Calculated properties

[DFT (r2SCAN)] orthorhombic CaTiO3 (Pnma): calculated Kane energy of the transition across the least direct gap = 0.56 eV
[r2SCAN+rVV10] KPb₄S₅ (I4/m): plasma frequency along a = 1.83 eV, plasma frequency along b = 1.83 eV, plasma frequency along c = 3.19 eV, highest plasma frequency of any direction = 3.19 eV
[DFT (PBEsol)] La3Ni2Ge2 (Pbcm): volume = 21.1 Å³/atom
[DFT (r2SCAN)] RhCu₂Ga₇(102) surface (P4/mnc): work function = 4.33 eV
[strained cells' stresses (r2SCAN)] Ag₂GeS₃ (Cmc2₁): longitudinal modulus, as AMSET was given it = 76 GPa
[hybrid DFT (HSE06)] ZnSe (P63mc): calculated band gap = 2.34 eV; vs experimental value: ZnSe (phase not stated): band gap = 2.7 eV (300 K, direct; zincblende and wurtzite not distinguished)
[r2SCAN+rVV10] chalcopyrite BeGeAs₂: calculated least direct gap = 1.32 eV
[r2SCAN, intrinsic part, bands filled at 300 K] Hf₂MoSi₂ (P4/mbm): spin Hall conductivity in r2SCAN with the spin along its own flow = 132 ħ/e S/cm, spin Hall conductivity in r2SCAN = -616 ħ/e S/cm
[r2SCAN with independent particles and HSE06's gap, at long wavelengths] Mg₃ReH₇ (P6₃/mmc): long-wave birefringence by independent particles = 0.034, long-wave refractive index by independent particles = 2.16
[DFT (r2SCAN)] Sr2Rh12Si7 (P-6): shear modulus = 77 GPa, Young's modulus = 203 GPa
[HSE06 with spin-orbit coupling where it matters, averaged at 300 K, over all directions] tetradymite-type Sb₂Te₂Se (R3̄m): mean hole mass in HSE06 = 0.08 mₑ
[DFT (r2SCAN)] AlRhO₃ (P6₃/mmc): density = 5.98 g/cm³, energy above competing phases = 39 meV/atom, cohesive energy = 5.59 eV/atom
[r2SCAN+rVV10] Bi₂Se₂S (R3̄m): lattice thermal conductivity in its best direction at 300 K by the Boltzmann equation in r2SCAN = 3.06 W/(m K)
[r2SCAN with the gap of HSE06, with independent particles] MnPt₂Se₆ (P3̄1m): film's extinction coefficient k at 365 nm = 2.47, film's refractive index n at 365 nm = 2.41
[r2SCAN+rVV10] Ba₂PrPt (P4/nmm): density = 5.70 g/cm³, energy above competing phases = 44 meV/atom
[r2SCAN+rVV10] TiCuSn (P63mc), (10-13) surface: surface energy = 1.59 J/m2